Relaxed structures from a DFT study of Ir vacancy in Al3Ir (P63/mmc)

They can include metastable forms and reference structures, such as a clean host or a free molecule. Learned potentials proposed many of the starting structures, and made any amorphous part.

A periodic cell (Al144Ir47), relaxed in r2SCAN:
191
Lattice="12.8153 -7.3989 0 0 14.7978 0 0 0 15.4911" pbc="T T T"
Al 0.475 4.572 0.506
Al 8.529 -2.317 0.621
Al 6.492 1.179 0.619
Al 10.597 1.228 0.643
Al 3.85 4.747 0.576
Al 8.571 5.026 0.611
Al 6.459 8.601 0.639
Al 10.564 8.617 0.621
Al 0.126 12.213 0.62
Al 4.1 12.263 0.562
Al 2.147 8.706 0.687
Al 10.681 -3.62 1.501
Al 4.191 -0.037 1.533
Al 0.028 14.741 1.616
Al 12.773 0.006 1.807
Al 6.411 3.711 1.835
Al 6.408 -3.642 1.899
Ir 6.405 -1.179 1.941
Ir 8.57 2.501 1.94
Ir 12.784 2.475 1.943
Al 10.682 3.734 1.935
Ir 2.122 6.322 1.885
Al 4.29 7.415 1.865
Ir 4.319 9.874 1.931
Ir 10.596 -1.14 2.021
Al 0.018 2.447 2.015
Al 4.206 2.446 1.957
Ir 6.434 6.191 1.977
Ir 10.651 6.188 1.959
Ir 8.501 9.873 1.973
Ir 2.134 13.418 2.018
Al 8.498 0.059 2.122
Al 8.544 7.423 2.078
Al 2.146 10.999 2.151
Ir 2.141 3.605 2.525
Al 12.668 -2.35 3.126
Al 2.126 1.027 3.072
Al 8.646 -2.561 3.248
Al 4.33 -2.341 3.224
Al 4.377 5.051 3.193
Al 10.804 -6.086 3.332
Al 10.758 1.262 3.278
Al 8.5 4.871 3.257
Al 12.765 5.041 3.254
Al 6.34 8.692 3.269
Al 6.19 1.286 3.354
Al 2.106 8.404 3.375
Al 2.111 5.479 4.408
Al 6.526 -1.224 4.492
Al 10.657 -1.198 4.549
Al 8.552 2.38 4.497
Al 0.727 2.893 4.532
Al 3.542 2.881 4.526
Al 6.432 6.215 4.529
Al 10.572 6.189 4.509
Al 8.524 9.783 4.517
Al 0.064 9.96 4.502
Al 4.188 9.961 4.485
Al 2.143 13.522 4.543
Al 12.772 -7.306 5.601
Al 4.316 0.084 5.617
Al 6.339 3.623 5.584
Al 10.731 -3.772 5.652
Al 0.073 7.425 5.676
Al 4.2 7.429 5.68
Al 6.409 -3.688 5.8
Ir 8.591 -2.512 5.811
Ir 4.295 -2.403 5.801
Ir 12.789 -2.432 5.82
Ir 2.135 1.218 5.835
Ir 10.731 1.247 5.83
Al 10.667 3.714 5.82
Ir 8.483 4.889 5.805
Ir 4.274 4.972 5.827
Ir 12.785 5.004 5.811
Ir 6.362 8.643 5.818
Al 8.626 -0.04 5.931
Ir 6.53 1.157 5.882
Al 8.465 7.357 5.934
Ir 10.558 8.566 5.885
Ir 2.135 8.783 5.888
Al 2.132 11.2 5.937
Al 2.135 3.726 6.707
Al 12.671 -5.031 7.104
Al 8.556 -4.892 7.144
Al 6.361 -1.229 7.126
Al 2.122 -1.112 7.146
Al 4.439 2.388 7.087
Al 12.794 2.429 7.139
Al 8.505 2.508 7.129
Al 6.323 6.087 7.143
Al 10.745 6.19 7.137
Al 2.136 6.352 7.071
Al 4.302 9.841 7.127
Al 10.773 -1.278 7.159
Al 2.162 1.342 8.341
Al 0.086 4.879 8.338
Al 4.177 4.903 8.343
Al 8.556 -2.425 8.373
Al 6.468 1.186 8.416
Al 10.64 1.229 8.386
Al 8.565 4.972 8.361
Al 6.436 8.594 8.378
Al 10.609 8.616 8.425
Al 2.152 8.696 8.421
Al 0.032 12.296 8.369
Al 4.233 12.322 8.353
Al 2.135 3.7 9.471
Al 12.805 -0.006 9.645
Al 6.414 3.704 9.626
Al 0.017 14.784 9.614
Ir 12.756 -4.964 9.719
Al 6.418 -3.704 9.651
Al 10.677 -3.691 9.702
Ir 6.413 -1.241 9.693
Ir 10.662 -1.23 9.716
Al 4.259 -0.011 9.682
Ir 4.333 2.436 9.689
Ir 8.548 2.463 9.698
Al 10.684 3.689 9.712
Ir 2.146 6.237 9.694
Ir 6.437 6.166 9.704
Ir 10.683 6.153 9.699
Al 4.3 7.398 9.69
Ir 0.001 9.864 9.697
Ir 4.287 9.869 9.687
Ir 8.545 9.863 9.714
Ir 2.142 13.529 9.697
Al 8.545 -0.002 9.775
Al 8.556 7.396 9.782
Al 2.141 11.087 9.771
Al 10.776 -6.183 11.034
Al 4.322 -2.466 10.986
Al 8.544 -2.506 11.028
Al 2.073 1.25 10.95
Al 10.721 1.188 11.047
Al 6.367 1.254 11.025
Al 0.029 4.921 10.965
Al 4.276 4.891 10.974
Al 8.499 4.873 11.005
Al 12.814 4.994 11.014
Al 2.125 8.583 11.037
Al 6.434 8.665 11.041
Al 4.203 2.436 12.25
Al 2.15 6.069 12.222
Al 0.036 9.946 12.249
Al 4.241 9.888 12.243
Al 8.704 -4.942 12.299
Al 10.685 -1.375 12.313
Al 2.221 -1.266 12.309
Al 6.442 -1.22 12.26
Al 8.534 2.409 12.261
Al 10.575 6.138 12.26
Al 6.411 6.154 12.272
Al 12.799 -4.841 12.37
Al -0.001 14.716 13.319
Al 12.808 0.071 13.448
Ir 2.16 1.213 13.422
Ir 4.236 4.951 13.533
Ir 0.058 5.052 13.507
Al 4.256 7.408 13.514
Al 6.477 11.051 13.493
Ir 4.375 12.255 13.512
Ir 8.601 -2.516 13.576
Ir 6.437 1.175 13.558
Ir 10.669 1.271 13.583
Al 6.334 3.645 13.602
Al 10.646 3.71 13.575
Ir 8.479 4.889 13.556
Ir 12.792 4.881 13.558
Ir 6.402 8.6 13.582
Ir 10.691 8.551 13.564
Ir 2.144 8.704 13.581
Al 4.266 -0.085 13.675
Al 8.591 -0.049 13.655
Al 8.526 7.365 13.683
Al 2.165 11.177 13.711
Al 2.106 3.665 13.759
Al 10.866 -3.786 14.106
Al 2.083 6.348 14.816
Al 8.528 -4.868 14.917
Al 6.358 -1.3 14.885
Al 4.191 2.213 14.892
Al 12.783 2.415 14.875
Al 8.527 2.505 14.877
Al 6.271 6.085 14.925
Al 10.84 6.193 14.907
Al 4.331 9.83 14.866
Al 10.871 -1.271 14.973
Al 0.265 1.799 15.044
Al 1.921 -0.724 15.096

A periodic cell (Al144Ir47), relaxed in r2SCAN:
191
Lattice="12.8153 -7.3989 0 0 14.7978 0 0 0 15.4911" pbc="T T T"
Al 8.645 -2.445 0.643
Al 10.622 1.188 0.624
Al 2.079 1.407 0.615
Al 0.403 4.673 0.632
Al 3.921 4.797 0.598
Al 8.53 5.011 0.629
Al 6.483 8.568 0.636
Al 4.234 12.332 0.648
Al 0.042 12.361 0.637
Al 6.503 1.117 0.659
Al 10.41 8.459 0.699
Al 2.137 8.723 0.702
Al 12.724 -7.209 1.843
Al 10.911 -3.849 1.8
Al 12.799 -0.005 1.835
Al 6.411 3.692 1.842
Al 6.449 -3.706 1.877
Ir 6.451 -1.27 1.921
Al 4.244 2.441 1.941
Ir 8.561 2.425 1.931
Ir 12.8 2.466 1.939
Al 10.671 3.678 1.894
Ir 10.61 6.108 1.926
Ir 2.149 6.286 1.929
Al 4.279 7.439 1.873
Ir 8.535 9.831 1.941
Ir 2.06 13.569 1.925
Ir 10.67 -1.257 1.972
Ir 6.401 6.176 1.965
Ir 4.289 9.914 1.954
Al 4.281 -0.077 2.108
Al 8.554 -0.033 2.1
Al 2.117 11.104 2.083
Al 8.523 7.379 2.21
Ir 2.08 3.454 2.386
Al 8.675 -2.621 3.249
Al 12.712 -2.359 3.191
Al 4.34 5.041 3.184
Al 12.71 5.062 3.238
Al 4.391 -2.48 3.28
Al 2.063 1.01 3.282
Al 10.767 1.247 3.263
Al 8.5 4.815 3.263
Al 6.314 8.678 3.276
Al 6.249 1.311 3.384
Al 2.104 8.435 3.374
Al 10.977 -5.986 3.452
Al 0.563 2.839 4.374
Al 2.107 5.49 4.423
Al 6.584 -1.237 4.483
Al 10.662 -1.202 4.533
Al 8.568 2.344 4.505
Al 3.416 2.943 4.499
Al 6.417 6.191 4.527
Al 10.516 6.215 4.496
Al 8.523 9.726 4.516
Al 4.174 9.919 4.525
Al 0.066 9.976 4.497
Al 2.137 13.427 4.492
Al 4.293 0.141 5.283
Al 12.769 -7.283 5.445
Al 10.77 -3.804 5.554
Al 6.31 3.597 5.581
Al 0.062 7.43 5.686
Al 4.182 7.413 5.697
Al 6.418 -3.682 5.807
Ir 8.629 -2.538 5.793
Ir 4.281 -2.402 5.795
Ir 12.806 -2.418 5.84
Ir 10.726 1.253 5.806
Al 10.657 3.726 5.799
Ir 8.452 4.868 5.799
Ir 4.25 4.959 5.807
Ir 12.783 5.005 5.78
Ir 6.33 8.642 5.814
Ir 6.543 1.144 5.879
Ir 2.107 1.271 5.878
Ir 10.523 8.537 5.937
Ir 2.125 8.781 5.896
Al 8.634 -0.066 5.959
Al 8.429 7.338 5.973
Al 2.124 11.197 5.977
Al 2.094 3.717 6.698
Al 4.399 2.289 7.032
Al 12.653 -5.073 7.082
Al 8.593 -4.88 7.139
Al 10.776 -1.343 7.148
Al 6.264 -1.179 7.105
Al 2.159 -1.054 7.103
Al 12.774 2.433 7.134
Al 8.499 2.514 7.125
Al 6.289 6.063 7.148
Al 10.778 6.201 7.127
Al 2.112 6.345 7.089
Al 4.301 9.834 7.147
Al 8.509 -2.406 8.343
Al 4.136 4.833 8.314
Al 0.1 4.861 8.348
Al 0.068 12.321 8.342
Al 6.469 1.207 8.41
Al 10.631 1.194 8.354
Al 2.129 1.355 8.365
Al 8.561 4.991 8.351
Al 6.462 8.596 8.361
Al 10.607 8.597 8.447
Al 2.13 8.705 8.427
Al 4.209 12.318 8.354
Al 2.131 3.703 9.513
Al 10.673 -3.689 9.646
Al 4.258 -0.005 9.644
Al 6.419 3.717 9.629
Al 4.294 7.395 9.639
Al 0.006 14.79 9.645
Ir 8.535 -4.929 9.711
Al 6.405 -3.699 9.658
Ir 6.403 -1.239 9.689
Ir 10.655 -1.228 9.708
Al 12.803 -0.011 9.656
Ir 4.334 2.439 9.688
Ir 8.551 2.465 9.694
Ir 12.812 2.471 9.699
Al 10.684 3.695 9.65
Ir 2.144 6.235 9.72
Ir 6.441 6.178 9.71
Ir 10.684 6.154 9.7
Ir 4.276 9.872 9.706
Ir 2.134 13.544 9.691
Ir 12.762 -4.962 9.757
Al 8.535 0 9.777
Al 8.558 7.403 9.8
Al 2.136 11.091 9.784
Al 8.569 -2.517 11.002
Al 4.309 -2.442 11.009
Al 2.098 1.245 10.975
Al 10.723 1.236 11.002
Al 6.355 1.266 11.026
Al 0.001 4.893 10.982
Al 4.287 4.941 10.953
Al 8.545 4.885 11.006
Al 12.782 4.962 10.999
Al 2.142 8.557 11.045
Al 6.379 8.653 11.012
Al 10.767 -6.12 11.057
Al 2.133 -1.224 12.244
Al 6.487 -1.222 12.245
Al 8.56 2.401 12.248
Al 4.163 2.515 12.216
Al 2.143 6.022 12.243
Al 10.689 -1.254 12.269
Al 6.427 6.173 12.261
Al 10.651 6.202 12.252
Al 8.576 9.813 12.261
Al 0.042 9.912 12.25
Al 4.238 9.89 12.26
Al 0.073 2.5 12.402
Al 4.337 -0.029 13.515
Ir 2.228 1.188 13.515
Al 6.403 3.671 13.509
Al 10.681 3.708 13.527
Ir 4.252 4.91 13.546
Ir 0.041 4.997 13.536
Al 0.021 7.441 13.478
Al 4.253 7.394 13.515
Al 6.427 11.079 13.52
Al 10.74 -3.722 13.634
Ir 4.306 -2.474 13.573
Ir 8.583 -2.509 13.567
Al 0.02 0.04 13.621
Ir 6.475 1.191 13.576
Ir 10.705 1.254 13.557
Ir 8.524 4.904 13.564
Ir 12.81 4.967 13.564
Ir 6.391 8.619 13.57
Ir 10.646 8.599 13.591
Ir 2.145 8.693 13.595
Al 2.142 11.146 13.636
Al 8.613 -0.039 13.663
Al 8.512 7.37 13.663
Al 2.1 3.648 13.875
Al 4.406 2.37 14.822
Al 2.093 6.334 14.85
Al 8.531 -4.899 14.877
Al 6.433 -1.312 14.881
Al 10.873 -1.29 14.933
Al 2.173 -1.144 14.886
Al 8.541 2.503 14.877
Al 12.791 2.466 14.889
Al 6.276 6.085 14.913
Al 10.702 6.117 14.869
Al 4.312 9.846 14.896
Al 12.515 -5.128 15.313

A periodic cell (Al144Ir47), relaxed in r2SCAN:
191
Lattice="12.8153 -7.3989 0 0 14.7978 0 0 0 15.4911" pbc="T T T"
Al 8.668 -2.508 0.628
Al 4.304 -2.435 0.61
Al 12.811 -2.356 0.558
Al 2.235 1.203 0.567
Al 6.435 1.229 0.611
Al 10.688 1.426 0.646
Al 4.166 4.909 0.629
Al 6.381 8.623 0.611
Al 10.598 8.622 0.556
Al 2.13 8.692 0.608
Al 8.622 4.905 0.655
Al 12.74 5.009 0.661
Ir 8.587 -4.927 1.926
Al 10.979 -3.851 1.932
Al 6.453 -3.688 1.919
Ir 10.721 -1.269 1.938
Ir 2.146 -1.155 1.936
Ir 6.43 -1.219 1.929
Al 4.31 0.011 1.937
Al 8.593 -0.01 1.915
Al 12.803 0.054 1.902
Al 0.013 0.365 1.907
Ir 4.222 2.478 1.93
Ir 8.508 2.469 1.911
Al 1.843 3.558 1.927
Al 6.365 3.718 1.906
Ir 2.099 6.164 1.927
Ir 6.379 6.187 1.939
Ir 10.702 6.286 1.905
Al 4.237 7.4 1.931
Al 8.511 7.398 1.919
Ir 0.039 9.891 1.897
Ir 4.279 9.892 1.926
Al 2.135 11.174 1.921
Al 10.699 3.777 2.399
Al 4.311 -2.453 3.245
Al 8.648 -2.501 3.228
Al 6.427 1.231 3.237
Al 4.171 4.896 3.228
Al 6.392 8.634 3.245
Al 2.125 8.683 3.234
Al 2.211 1.215 3.3
Al 10.698 1.271 3.282
Al 8.473 4.949 3.285
Al 0.004 5.057 3.293
Al 10.595 8.615 3.283
Al 0.041 12.537 3.252
Al 12.807 -4.903 3.943
Al 0.028 9.982 4.427
Al 2.196 -1.221 4.509
Al 6.473 -1.243 4.477
Al 10.682 -1.173 4.503
Al 4.308 2.468 4.497
Al 8.518 2.468 4.462
Al 2.136 6.234 4.494
Al 6.339 6.16 4.488
Al 10.636 6.185 4.45
Al 4.271 9.887 4.491
Al 8.513 9.869 4.496
Al 10.67 3.736 5.387
Al 12.814 -7.308 5.672
Al 10.736 -3.698 5.676
Al 2.082 3.693 5.669
Al 6.427 -3.687 5.824
Ir 4.301 -2.455 5.798
Ir 8.578 -2.466 5.793
Al 4.308 0.004 5.811
Al 8.552 0.014 5.841
Ir 6.421 1.239 5.791
Ir 10.674 1.236 5.821
Al 6.388 3.705 5.836
Ir 4.233 4.936 5.792
Ir 0.004 5.026 5.846
Ir 8.482 4.97 5.822
Al 4.259 7.412 5.828
Al 8.519 7.415 5.81
Al 0.012 7.475 5.804
Ir 6.387 8.647 5.798
Ir 10.63 8.64 5.835
Ir 2.154 8.678 5.787
Al 2.144 11.137 5.839
Ir 0.041 12.417 5.803
Ir 2.2 1.228 5.853
Al 0 2.491 6.971
Al 8.597 -4.903 7.121
Al 2.112 -1.165 7.123
Al 6.409 -1.209 7.122
Al 10.708 -1.236 7.12
Al 4.231 2.486 7.123
Al 8.631 2.545 7.087
Al 12.724 2.551 7.071
Al 10.697 6.137 7.073
Al 2.117 6.161 7.118
Al 6.409 6.19 7.122
Al 4.274 9.885 7.122
Al 10.715 -6.163 8.346
Al 6.437 1.289 8.339
Al 2.1 8.672 8.334
Al 4.259 -2.438 8.354
Al 8.548 -2.437 8.353
Al 10.678 1.235 8.36
Al 2.104 1.282 8.368
Al 0.005 4.921 8.362
Al 4.269 4.957 8.352
Al 8.546 4.973 8.361
Al 6.423 8.671 8.354
Al 0.011 12.368 8.351
Ir 8.544 -4.897 9.675
Al 6.405 -3.666 9.677
Al 10.682 -3.68 9.661
Ir 2.131 -1.207 9.68
Ir 6.403 -1.2 9.678
Ir 10.673 -1.215 9.681
Al 0.002 0.027 9.674
Al 4.266 0.04 9.665
Al 8.539 0.029 9.683
Ir 0.004 2.491 9.675
Ir 4.273 2.507 9.679
Ir 8.552 2.498 9.668
Ir 12.81 2.487 9.662
Al 2.137 3.727 9.679
Al 6.414 3.734 9.68
Al 10.684 3.722 9.652
Ir 2.141 6.187 9.675
Ir 6.414 6.201 9.682
Ir 10.689 6.184 9.662
Al 0 7.411 9.674
Al 4.273 7.431 9.661
Al 8.558 7.434 9.679
Ir 4.273 9.895 9.675
Al 2.133 11.121 9.679
Al 10.715 -6.115 10.974
Al 12.813 -2.475 10.982
Al 4.261 -2.433 10.995
Al 8.548 -2.442 10.997
Al 10.68 1.246 10.999
Al 2.104 1.278 10.988
Al 6.396 1.27 10.989
Al 4.272 4.961 10.996
Al 8.556 4.964 11
Al 2.143 8.645 10.984
Al 6.418 8.666 10.995
Al 0.002 12.365 10.994
Al 8.596 -4.905 12.229
Al 10.7 -1.255 12.241
Al 2.123 -1.166 12.239
Al 6.41 -1.203 12.233
Al 4.227 2.49 12.233
Al 8.55 2.494 12.225
Al 2.118 6.159 12.229
Al 6.397 6.194 12.241
Al 10.701 6.23 12.223
Al 0 9.905 12.222
Al 4.273 9.887 12.226
Al 12.811 -4.9 12.378
Al 6.428 -3.683 13.516
Al 8.565 0.019 13.523
Ir 2.187 1.233 13.507
Ir 6.428 1.245 13.548
Al 6.392 3.713 13.514
Ir 0.004 5.033 13.497
Al 4.261 7.412 13.546
Al 8.509 7.404 13.541
Al 0 7.471 13.531
Ir 10.621 8.626 13.493
Ir 2.141 8.684 13.544
Al 2.141 11.146 13.516
Ir 4.296 -2.453 13.551
Ir 8.583 -2.46 13.558
Al 4.299 0.005 13.565
Ir 10.68 1.299 13.56
Al 10.681 3.752 13.554
Ir 4.239 4.936 13.558
Ir 8.528 4.943 13.563
Ir 12.814 4.999 13.56
Ir 6.388 8.648 13.551
Al 10.74 -3.698 13.705
Al 0 0.09 13.668
Al 2.083 3.699 13.681
Al 10.653 6.197 14.847
Al 6.48 -1.25 14.875
Al 10.688 -1.11 14.876
Al 4.311 2.477 14.856
Al 8.524 2.49 14.851
Al 6.39 6.126 14.893
Al 2.127 6.235 14.852
Al 4.278 9.9 14.855
Al 8.502 9.866 14.851
Al 0.021 9.951 14.859
Al 2.135 13.552 14.871
Al 0.022 2.482 15.407

A periodic cell (Al144Ir47), relaxed in r2SCAN:
191
Lattice="12.8153 -7.3989 0 0 14.7978 0 0 0 15.4911" pbc="T T T"
Al 1.444 1.914 0.437
Al 10.627 1.022 0.537
Al 3.826 4.678 0.539
Al 6.617 8.68 0.547
Al 6.558 1.164 0.634
Al 0.67 4.561 0.606
Al 8.496 5.022 0.625
Al 4.221 12.205 0.638
Al 0.108 12.342 0.626
Al 8.488 -2.321 0.696
Al 10.563 8.418 0.681
Al 2.097 8.692 0.687
Al 10.81 -3.773 1.676
Al 4.248 -0.09 1.718
Al 0.024 0.047 1.745
Al 12.79 -0.046 1.843
Al 10.688 3.661 1.827
Al 4.332 7.416 1.764
Ir 6.43 -1.234 1.948
Al 4.25 2.402 1.943
Ir 12.802 2.431 1.938
Ir 8.56 2.457 1.931
Al 6.419 3.701 1.868
Ir 10.65 6.107 1.938
Ir 2.175 6.292 1.901
Ir 4.312 9.87 1.948
Al 6.436 -3.697 1.964
Ir 10.612 -1.218 1.995
Ir 6.456 6.173 1.974
Ir 8.536 9.844 1.954
Ir 2.148 13.405 2.021
Al 8.53 0.016 2.141
Al 8.564 7.397 2.145
Al 2.134 10.996 2.115
Ir 2.136 3.488 2.404
Al 12.68 -2.423 3.132
Al 2.141 0.998 3.113
Al 4.341 5.067 3.144
Al 10.758 1.263 3.221
Al 12.748 5 3.244
Al 6.325 8.624 3.232
Al 8.683 -2.609 3.282
Al 4.322 -2.403 3.269
Al 8.547 4.831 3.252
Al 10.996 -6.01 3.369
Al 6.218 1.247 3.362
Al 2.156 8.401 3.36
Al 0.613 2.791 4.361
Al 2.098 5.45 4.395
Al 6.543 -1.262 4.507
Al 10.681 -1.19 4.531
Al 8.558 2.351 4.49
Al 3.491 2.897 4.491
Al 6.431 6.168 4.517
Al 10.569 6.206 4.496
Al 8.522 9.717 4.505
Al 0.07 9.92 4.49
Al 4.216 9.925 4.503
Al 2.126 13.49 4.544
Al 12.775 -7.308 5.566
Al 10.732 -3.785 5.615
Al 4.315 0.076 5.554
Al 6.337 3.602 5.614
Al 0.068 7.408 5.697
Al 4.188 7.403 5.666
Ir 8.597 -2.526 5.826
Ir 12.792 -2.451 5.819
Ir 4.298 -2.423 5.818
Ir 2.135 1.223 5.837
Ir 10.735 1.242 5.791
Al 10.669 3.713 5.778
Ir 4.267 4.947 5.793
Ir 8.48 4.873 5.795
Ir 12.789 4.994 5.802
Ir 6.345 8.62 5.799
Al 6.419 11.089 5.825
Al 8.634 -0.056 5.932
Ir 6.54 1.143 5.877
Al 8.453 7.338 5.94
Ir 10.545 8.553 5.905
Ir 2.129 8.767 5.88
Al 2.132 11.184 5.935
Al 2.104 3.709 6.654
Al 12.662 -5.03 7.068
Al 8.587 -4.892 7.139
Al 10.754 -1.331 7.143
Al 6.351 -1.224 7.137
Al 2.155 -1.105 7.147
Al 4.399 2.343 7.062
Al 8.518 2.509 7.118
Al 12.779 2.451 7.126
Al 6.299 6.096 7.13
Al 10.742 6.187 7.133
Al 2.125 6.328 7.072
Al 4.286 9.825 7.134
Al 10.638 1.185 8.341
Al 2.103 1.354 8.342
Al 4.169 4.854 8.312
Al 8.549 -2.449 8.402
Al 6.469 1.216 8.41
Al 0.05 4.874 8.359
Al 8.531 4.975 8.357
Al 6.458 8.622 8.35
Al 10.631 8.63 8.447
Al 2.114 8.702 8.414
Al 0.048 12.334 8.364
Al 4.243 12.301 8.379
Al 2.132 3.715 9.492
Al 4.252 -0.001 9.609
Al 10.678 3.7 9.62
Al 4.283 7.396 9.597
Ir 12.803 -4.981 9.704
Al 6.389 -3.687 9.721
Ir 6.382 -1.227 9.696
Ir 10.654 -1.167 9.681
Al 12.805 0 9.68
Ir 4.329 2.444 9.687
Ir 8.547 2.472 9.68
Ir 12.814 2.484 9.689
Al 6.417 3.714 9.672
Ir 10.679 6.146 9.69
Ir 2.143 6.242 9.683
Ir 6.426 6.172 9.685
Al 12.813 7.389 9.704
Ir 8.48 9.842 9.693
Ir 4.261 9.869 9.691
Ir 2.13 13.546 9.715
Al 8.522 -0.001 9.778
Al 8.553 7.395 9.772
Al 2.135 11.1 9.774
Al 10.666 -3.682 9.858
Al 4.254 4.955 10.948
Al 12.755 -2.53 10.994
Al 4.26 -2.387 11.043
Al 2.18 1.243 10.957
Al 6.347 1.229 11.028
Al 10.695 1.301 10.968
Al 8.579 4.918 11.023
Al 12.772 4.947 11.019
Al 2.152 8.584 11.035
Al 6.327 8.605 10.978
Al 10.703 -6.038 11.052
Al 8.626 -2.542 11.057
Al 8.512 2.433 12.245
Al 4.224 2.535 12.241
Al 2.067 6.053 12.204
Al 6.527 -1.268 12.252
Al 10.672 -1.078 12.309
Al 6.417 6.14 12.258
Al 10.718 6.31 12.255
Al 8.413 9.73 12.305
Al 0.033 9.886 12.253
Al 4.253 9.933 12.254
Al 2.013 13.628 12.313
Al 0.159 2.372 12.351
Al 10.66 -3.679 12.753
Al 4.344 -0.081 13.424
Al 10.674 3.795 13.443
Al 4.185 7.398 13.42
Ir 2.275 1.198 13.509
Ir 10.683 1.383 13.497
Ir 0.028 4.984 13.509
Ir 4.237 4.951 13.512
Ir 6.292 8.57 13.511
Ir 10.592 8.602 13.55
Ir 8.533 -2.437 13.594
Al 12.739 0.036 13.628
Ir 6.466 1.198 13.569
Al 6.367 3.674 13.629
Ir 8.493 4.93 13.574
Ir 12.803 5.024 13.577
Ir 2.077 8.696 13.588
Ir 4.33 12.273 13.588
Al 8.632 0.011 13.731
Al 8.459 7.401 13.726
Al 6.455 11.028 13.666
Al 2.125 11.176 13.666
Al 2.12 3.666 13.789
Al 0.019 0.18 14.052
Al 2.117 6.34 14.802
Al 9.103 -4.574 14.936
Al 11.964 -4.513 14.896
Al 6.362 -1.265 14.873
Al 4.312 2.175 14.859
Al 8.614 2.543 14.869
Al 12.735 2.499 14.883
Al 6.211 6.146 14.918
Al 10.683 6.088 14.865
Al 4.286 9.767 14.88
Al 10.833 -1.956 15.011
Al 2.256 -1.012 14.995
